Calculations on a (100)-oriented surface of CaPtSiGe₂ (space group I4mm) (17.4 Å film) with MVS yield a work function of 4.17 eV.
With r²SCAN, we obtain for a Ta dopant on a Ca site (site 3 of 3) in SrCa₃Cu₄ (space group P3m1) (1 in 12) a unit cell dimension a of 4.155 Å, a lattice parameter c of 14.42 Å, an average nearest-neighbor distance at the 6-coordinate dopant site of 2.631 Å and a volumetric strain based on volume per atom of -2.920 %.
Calculations on a Pd dopant on a Ru site in SrRu₂GeP (space group I4mm) (1 in 10) with rev-vdW-DF2 yield an average DOS within approximately ±0.4 eV of the Fermi level of 0.381 states/eV per atom.
Calculations on Ir4BiSb3Se4 (space group R3) with PET-MAD-S 1.6 (machine-learned potential) yield a volume of 20.6 Å³/atom.